free-standing (001) slab of polar orthorhombic (Pca21) Hf0.5Zr0.5O2 with 6 cation layers, polar axis c, Hf and Zr in alternate planes, 1×2 cell, with 2 × (OH⁻ added on the positive face and H⁺ added on the negative face), doped with 1 Sr for Hf and 1 O vacancy per 53 Å² cell, dopants in the outermost cation layer at the polarization's negative face; r²SCAN+rVV10 (remark: not checked against measurements); mean effective coordination number of Sr: 5.4; mean bond length of Sr: 2.551 Å; mean Bader charge of Sr: 1.66 e; shortest distance from Sr to O vacancy: 1.51 Å; mean change in the bond vectors far from the dopants: 0.01 Å